Computed values

crystal  functional  calculated E_gap [eV]
stannite Ag₂ZnSnS₄  HSE06@PBE  1.21